First-principles data

We ran WC on Bi2AsS2 (space group C2/m) and found that its computed max. energy gap near E_F is 0.242 eV and its computed energy separation between the highest filled and lowest empty states is 0.242 eV.

When a neutral Mo vacancy defect (Vac_{Mo}) (site 1 of 2) in Ta5Mo3 (space group P4/mmm, No. 123) (32-atom cell) is calculated with PBEsol, the average DOS within approximately ±0.4 eV of the Fermi level is 0.845 states/eV per atom.

When a (11-20) slab of Pd2In3 (space group P-3m1, No. 164) (9.1 Å film) is calculated with WC, the computed energy gap is 0.00 eV.

When Hf2Pt9In (space group P4/mmm, No. 123) is calculated with r2SCAN, the average DOS within approximately ±0.4 eV of the Fermi level is 0.388 states/eV per atom.

When a Ti-on-In substitution (Ti_{In}) (site 2 of 5) in In5AlP2As4 (space group P3m1, No. 156) (5% Ti) is calculated with HSE06, the computed energy separation between the highest filled and lowest empty states is 0.972 eV, the net spin magnetisation per cell is 1 μB and the maximum local spin moment is 0.882 μB.

When LuScV3O8 (space group Cm, No. 8) is calculated with TM, the average DOS within approximately ±0.4 eV of the Fermi level is 0.311 states/eV per atom, the degree of spin polarisation around E_F is 95.15 % and the maximum local spin moment is 1.603 μB.

We ran HSE06 on BaSiGe (space group P2/c, No. 13) (remark: doubtful: it includes the strain energy of another functional's geometry) and found that its formation energy per atom is -0.45 eV atom⁻¹.

We ran EV93 on Li4CuNCl2 (space group Immm, No. 71) (remark: doubtful) and found that its orientationally averaged effective hole mass (harmonic average) is 1.140 m0.

We ran r2SCAN+rVV10 on P substituting for Se (site 2 of 3) in TiMoSe3Te (space group P3m1) (1 in 12) and found that its energy of substitution is 1.16 eV.

We ran PET-OMat-S (machine-learned potential) on NiCu6Ru2 (space group Immm) and found that its formation energy per atom is 0.23 eV atom⁻¹.

We ran r2SCAN on a (100) slab of ordered Cd0.8Zn0.2S (space group Imm2, No. 44) (8.1 Å film) and found that its surface formation energy is 0.45 J m-2.

When YPt2GaGe (space group P4/nmm, No. 129) is calculated with SevenNet-l3i5 (machine-learned potential) (remark: doubtful: it relaxed to a cell whose proportions differ from the given one's by over 8%), the Hill-averaged shear modulus G_H is 21.59 GPa, the Hill-averaged Young's modulus is 61.20 GPa, the c11 is 129.3 GPa, the c12 is 110.6 GPa, the c13 is 117.6 GPa and the c33 is 193.4 GPa.